crystal & symmetry & method & remark & result \\
\hline
Mg$_3$La$_2$ & #123 & r²SCAN & - & calculated band gap 0.0 eV \\
In$_3$Ag$_3$Mg & #148 & r²SCAN & - & calculated band gap 0.0 eV \\
AlGaTi & #141 & r²SCAN & - & shear modulus 82.9 GPa; Young's modulus 201 GPa; Poisson ratio 0.21; density 5.14 g/cm³; hydrostatic bulk modulus 117 GPa; universal anisotropy index 0.08 \\
C$_9$H$_{14}$N$_4$NiS$_4$ & #2 & r2SCAN+rVV10 & - & mean Bader basin volume (Ni) 13.3 Å³; mean Bader basin volume (C) 8.8 Å³; mean Bader basin volume (N) 12.8 Å³; mean Bader basin volume (H) 6.2 Å³; mean Bader basin volume (S) 25.8 Å³ \\
Al$_6$Ag$_4$Ca & #187 & r²SCAN & - & colour CIELAB (L*) 84; colour CIELAB (a*) 5; colour CIELAB (b*) 0.00; colour CIELAB (C*) 5 \\
Ta$_3$MnCa$_3$N$_8$ & #166 & r²SCAN & - & states at Fermi level with spin-orbit coupling 0.17 per eV per atom; cohesive energy with spin-orbit coupling 5.94 eV/atom \\
Sr4RhBr3 & P2/c & r2SCAN+rVV10 & - & resistivity times mean free path along worst axis 271 ×10⁻¹⁶ Ω m² \\
ordered Cs$_{0.5}$Na$_{0.5}$NH$_2$ & #154 & r2SCAN shifted to the HSE06 gap & - & refractive index at 589 nm (across c) 1.64; refractive index at 589 nm (along c) 1.69 \\
Ca$_2$Cs$_3$At$_2$Cl$_5$ & #139 & r2SCAN+rVV10 & - & electron density of states mass 0.39 m_e; effective density of conduction states at 300 K 6.1e+18 per cm³; distance to the next conduction band 0.00 eV; hole mass 2.1 m_e; hole density of states mass 5.1 m_e; effective density of valence states at 300 K 2.9e+20 per cm³ \\
Zn$_4$IrNi$_2$ & #139 & r²SCAN & - & states at the Fermi level 0.34 per eV per atom \\
Y2SiP & Cmcm & r²SCAN & - & states at the Fermi level per eV per atom of its element (Y 4d) 0.43; states at the Fermi level per eV per atom of its element (Si 3p) 0.17; states at the Fermi level per eV per atom of its element (P 3p) 0.049 \\
ZnRhY & #63 & r²SCAN & - & interband ε2 (3 eV) 15; interband ε2 (5 eV) 6.1 \\
C$_{10}$H$_{11}$N$_3$O$_2$S & #9 & r2SCAN+rVV10 & - & distance to the next valence band 0.00 eV \\
SnCaSe$_2$F & #129 & r2SCAN+rVV10 & - & formation energy -1.9 eV/atom \\
ordered Sc$_2$ZnGa$_{0.5}$Al$_{0.5}$ & #166 & r²SCAN & - & mean Bader basin volume (Sc) 12.4 Å³; mean Bader basin volume (Zn) 23.2 Å³; mean Bader basin volume (Ga) 27.6 Å³; mean Bader basin volume (Al) 26.1 Å³ \\
Cd$_2$BiHoO$_6$ & #146 & HSE06 & 4f levels left out & calculated least direct gap 2.53 eV; calculated band gap with spin-orbit coupling 2.53 eV; calculated least direct gap with spin-orbit coupling 2.53 eV \\
TiAlYO$_5$ & #55 & r²SCAN & - & mean electron effective mass 1.90 m_e \\
AuPtBa$_6$ & #163 & r²SCAN & - & hydrostatic bulk modulus 13.6 GPa \\
GaRu$_3$W$_2$ & #123 & r²SCAN & - & calculated band gap 0.0 eV \\
Y$_2$OS & #129 & r²SCAN & - & permittivity at 633 nm (ε1) -2.6; permittivity at 633 nm (ε2) 6.3 \\
AmBeKF$_6$ & #11 & r²SCAN & - & nearest neighbours (Be–F) 1.54 Å; nearest neighbours (Am–F) 2.35 Å; nearest neighbours (K–F) 2.75 Å \\
Lu3SnC & Pm-3m & r²SCAN & - & bulk modulus 97 GPa \\
FeP$_2$O$_7$ & #9 & r2SCAN+U shifted to the HSE06 gap & - & refractive index at long wavelengths 1.85; electronic permittivity 3.41; refractive index at 589 nm 2.23; birefringence at long wavelengths 0.373; birefringence at 589 nm 0.913; onset of direct absorption at 1 per μm 2.20 eV \\
PuK$_2$F$_6$ & #71 & r2SCAN+U & - & formation energy -3.6 eV/atom \\